Simulation summary

We ran r2SCAN with HSE06 band edges on N substituting for O (NO) in alpha-TeO2 (in the growth that favours it most, with chemical potentials relative to the elements of -1.03 eV for N and -1.58 eV for O) (remark: not checked against measurements) and found that its formation energy with Fermi level at valence band top (charge +4) is -1.19 eV, its formation energy with Fermi level at valence band top (charge +3) is -0.07 eV, its formation energy with Fermi level at valence band top (charge +2) is 1.09 eV, its formation energy with Fermi level at valence band top (charge 0) is 3.99 eV, its formation energy with Fermi level at valence band top (charge -1) is 5.29 eV and its formation energy with Fermi level in mid gap is 3.20 eV. We ran r²SCAN on an In atom (bonded to 5 O; 3.17 Å from the defect) at an O vacancy holding one H (charge -1; as H on metal; the missing O was bonded to 1 In, 1 Ga and 1 Zn; nearest metals Zn at 2.0 Å, In at 2.1 Å, Ga at 2.2 Å, Ga at 2.6 Å and Ga at 2.9 Å) in amorphous InGaZnO4 (a-InGaZnO4) (remark: not checked against measurements; a learned potential made the glass; it may ionize in a larger cell; metals trap two of the electrons, and in HSE06 such forms are almost never as stable as charge +1; without the cell's charged background, about 0.2 eV higher per unit of positive charge; with the core hole its sign may differ) and found that its initial-state In 1s binding-energy shift (relative to its element's mean in the defect-free film) is -0.24 eV and its initial-state In 1s binding-energy shift (relative to the same atom without the defect) is -0.01 eV. We ran rev-vdW-DF2 on the band of the O-H stretch of hydrogen-bonded OH bonded to two Hf (the lower in wavenumber of 2 such; one mode per cell) at the reacting site after the step O-H* + WF6 → O-WF5* + HF on hydroxylated monoclinic HfO2(-111) slab carrying 2.3 bridging and 2.3 terminal OH groups per square nanometer (1.3 nm² cell) (remark: the product may have lower forms) and found that its mean length of the stretching bonds is 0.999 Å. When an ordered monolayer of the carboxylic acid C5H10O2 (R-COOH → RCOO* + ½ H2, R = butyl) on unmodified gold (111) (5.49 molecules per nm², 2 per cell) is calculated with BEEF-vdW on rev-vdW-DF2 geometries (remark: not checked against measurements; without the herringbone reconstruction), the reaction energy per molecule (from the uncoated surface and the gas, negative if favourable) is 0.42 eV and the work function of the uncoated surface is 5.37 eV. We ran RPBE on the Mo adatom on Al-terminated A15 Mo3Al(210) (ideal cut, lowest-energy termination) (remark: not checked against measurements; this ideal face wouldn't be stable in equilibrium) and found that its effective formation energy (against the bulk, stoichiometric crystal at 300 °C) is 0.34 eV. When a surface Si atom (bonded to 5 O; 2.0 Å below the adsorbate-free surface's top heavy atom) beside reacted SiPh(OMe)3 (split into C8H11O2Si (on O) and CH3O (on Si)) on dried amorphous SiO2 substrate with exposed, strained silicon sites and 1.4 × 10¹⁴ free OH groups per cm² (coverage 0.69 per nm²) is calculated with PBEsol ΔSCF on r2SCAN+rVV10 geometries (remark: its lab check passed, but had no case like this; one small patch, and a learned potential made the glass; the surface is metastable, as it has a lower form; other products may be lower), the core-level Si 2p3/2 binding energy (from the vacuum level of the adsorbate-free surface, calibrated to one measured line) is 109.27 eV and the core-level Si 2p3/2 binding-energy shift (relative to the substrate's own line) is 0.70 eV. We ran B2GP-PLYP-D3(BJ)//ωB97X-D3(BJ) on the gas-phase dissociative ionization e⁻ + AlF2(NH2) → AlF(NH2) + F⁺ + 2 e⁻ (remark: not checked against measurements) and found that its thermochemical threshold energy at 0 K is 24.11 eV. When the N interstitial paired with interstitial C (N_i–C_i) in 4H-SiC (P6_3mc, no. 186) (4H polytype, charge 0, spin 1/2, about C1 symmetry, nucleus: Si with 4 C at 1.85 to 1.90 Å, 2.76 Å from the atom with the most spin) is calculated with DD-PBE0 on HSE06 geometries (remark: this charge is never the stable one), the net spin on the atom (in its Voronoi cell) is 0.041 electrons. When an Al-site vacancy paired with F substituting for O (VAl–FO) in alpha-Al2O3 (charge 0, spin 1, about C1 symmetry, nucleus: O with 3 Al at 1.87 to 1.94 Å, with the most spin, mean of 2 alike) is calculated with r2SCAN on HSE06 geometries, the quadrupole coupling eQVzz/h of ¹⁷O is -11.5 MHz and the net spin on the atom (in its Voronoi cell) is 0.705 electrons. When Heusler GaNbNi2 (r2SCAN structure) is calculated with PBEsol + Boltzmann transport with a constant mean free path (remark: the same calculation in r2SCAN missed its lab check; the lattice has imaginary phonons at 295 K in one or more functionals), the ordinary weak-field Hall coefficient at 295 K (negative if electron-like) is 3.02 ×10⁻¹⁰ m³/C. When gaseous Ta(NEt)H3 (name: (ethylimido)trihydridotantalum) is calculated with ωB97X-D3(BJ), the Hirshfeld charge on the Ta atom is 0.64 e, the Hirshfeld charge on the ethylimido ligand is -0.19 e and the Hirshfeld charge on each lone H on the central Ta is -0.15 e. We ran LDA on antipolar orthorhombic (Pbca) HfO2 with Si on 6.25% of the cation sites (clamped to the polar phase's (111) plane at -2% biaxial strain, in its own lowest orientation, one quasi-random Hf30Si2O64 cell) (remark: not checked against measurements) and found that its energy relative to the polar Pca21 film is -7.0 meV per formula unit. When a Pd substitutional (PdSi) in Si (net spin 1 μB at charge +1 and 0 μB at charge 0) is calculated with r²SCAN (remark: the spin is unsure), the mass-weighted displacement ΔQ between the charge states (+1/0) is 3.09 amu^½ Å and the largest displacement of an atom between the charge states (+1/0) is 0.18 Å. When Cl at the Ir(111)/TiN(111) coincidence interface with Ti-terminated TiN (one solute atom per 1.02 nm², matched at 16:13 surface cells, rotated by 13.9°, TiN strained by 0.8% and 0.8%) is calculated with RPBE (remark: the same calculation in r2SCAN missed its lab check; an idealized interface, with no sites tried inside the TiN; the conductor would break within itself first), the Rice-Wang change in the work of separation per solute atom (negative if embrittling) (solute on the Ir fracture surface) is -4.42 eV. We ran harmonic transition-state theory on r2SCAN+rVV10//rev-vdW-DF2 on the reaction CH3O* → CH3* + O* on N/Ti-terminated TiN(100) (remark: the same calculation in rev-vdW-DF2 missed its lab check on barriers; a structure isn't fully relaxed) and found that its log10 of the forward rate constant in s⁻¹ (200 °C) is -7.4, its log10 of the forward rate constant in s⁻¹ (300 °C) is -3.8, its log10 of the forward rate constant in s⁻¹ (400 °C) is -1.2 and its log10 of the backward rate constant in s⁻¹ (300 °C, per site at unit coverages) is -6.6. When Ru_3/AlN(10-10) (clean surface) (unreacted with the surface) is calculated with PBEsol (remark: the same calculation in r2SCAN+rVV10 missed its lab check; the flat form isn't level), the energy of the heaped or upright form less the flat-lying form is 0.68 eV.